Calculated properties

We ran HSE06 on SrRhP$_2$O$_8$ (space group C2/m) and found that its sizes of the largest moments within atomic spheres (Rh) is 0.51 μB.

When GaZnY$_2$ (space group Fm$\bar{3}$m) is calculated with r²SCAN, the electrons per atom (filled shells, Y 4d) is 2.3, the band centre from the Fermi level (filled shells, Y 4d) is -1.93 eV, the electrons per atom (filled shells, Zn 3d) is 9.9, the band centre from the Fermi level (filled shells, Zn 3d) is -7.35 eV, the electrons per atom (filled shells, Ga 4s) is 1.2 and the band centre from the Fermi level (filled shells, Ga 4s) is -6.36 eV.

We ran r²SCAN+rVV10 on Bi$_2$ZnBa (space group I4/mmm) and found that its states at the Fermi level is 0.14 per eV per atom.

When Al$_3$NiHf$_3$Si$_2$ (space group P$\bar{6}$2m) is calculated with r²SCAN, the states at the Fermi level per eV per atom of its element (Hf 5d) is 0.91, the states at the Fermi level per eV per atom of its element (Ni 3d) is 0.57, the states at the Fermi level per eV per atom of its element (Al 3p) is 0.15 and the states at the Fermi level per eV per atom of its element (Si 3p) is 0.10.

We ran r²SCAN on TlSbB2O6 (space group Cc) and found that its electrons per atom (filled shells, Tl 6s) is 1.9, its band centre from the valence band top (filled shells, Tl 6s) is -1.83 eV, its electrons per atom (filled shells, Tl 6p) is 0.5, its band centre from the valence band top (filled shells, Tl 6p) is -2.77 eV, its electrons per atom (filled shells, Sb 5s) is 0.7 and its band centre from the valence band top (filled shells, Sb 5s) is -9.00 eV.

We ran r²SCAN on Al$_5$AuPtCa (space group Imm2) and found that its states at the Fermi level is 0.24 per eV per atom.

We ran HSE06 on Fe$_3$ZnCa$_4$Si$_8$O$_{24}$ (space group P2) and found that its sizes of the largest moments within atomic spheres (Fe) is 3.49 μB.

We ran r²SCAN+rVV10 on BaN$_2$H$_6$Se$_2$ (space group P$\bar{1}$) and found that its hole mass (along b) is 0.68 m_e, its hole mass (at 2° from a) is 1.6 m_e and its hole mass (at 2° from the normal to the ab plane) is 18 m_e.

We ran r²SCAN on ZnMg$_2$La$_3$ (space group Cmmm) and found that its field gradient Vzz (Mg) is -0.06 ×10²¹ V/m², its field gradient's asymmetry (Mg) is 0.87, its quadrupole coupling size (Mg) is 0.289 MHz, its highest NQR line (Mg) is 0.078 MHz, its field gradient Vzz (Zn) is -0.65 ×10²¹ V/m² and its field gradient's asymmetry (Zn) is 0.83.

We ran r²SCAN on Ni$_8$La$_2$As (space group Amm2) and found that its states at the Fermi level is 0.68 per eV per atom.

We ran r²SCAN on In$_2$Ag$_6$Mg (space group P4$_2$/mnm) and found that its absorption of a small sphere in water (400 to 700 nm) is 16 μm²/μm³ and its absorption of a small sphere in water (700 to 1350 nm) is 2.8 μm²/μm³.

When Zr6In5Al (space group Immm) is calculated with r²SCAN (remark: metallic, and in good metals electrons carry most of the heat), the bulk over shear modulus is 1.78, the longitudinal sound speed is 4.91 km/s, the transverse sound speed is 2.78 km/s, the mean sound speed is 3.09 km/s, the Debye temperature is 331 K and the minimum lattice thermal conductivity is 0.75 W/(m K).